formula & case & method & remark & Cu 2p3/2 binding energy (referenced to the Fermi level, calibrated to one measured line) [eV] & Cu 2p3/2 chemical shift referenced to the substrate's own Cu 2p3/2 line [eV] \\
\hline
bare Cu(111) & surface Cu atom (bonded to 9 Cu, and to Cl of the adsorbate; level with the adsorbate-free surface's top heavy atom; one of 8 alike) beside the adsorbed product of the step MoCl4* → MoCl3* + Cl* (earlier: MoCl5 dissociates at its bond to Cl), coverage 1.14 per nm² & RPBE ΔSCF on r²SCAN+rVV10 geometries & its lab check passed, but had no case like this; the product may have lower forms & 932.61 & -0.20 \\